DFT results

With DFT-r2SCAN, we obtain for NbV2Ga2 [C2/m] an avg. Bader vol. (Nb) of 16.2 Å^3, an avg. Bader vol. (V) of 12.3 Å^3 and an avg. Bader vol. (Ga) of 16.8 Å^3.
With DFT-r2SCAN, we obtain for AlZnRhTi [#216] an optical reflectivity R at 450 nm of 47 %, an optical reflectivity R at 550 nm of 54 %, an optical reflectivity R at 633 nm of 59 % and an optical reflectivity R at 650 nm of 59 %.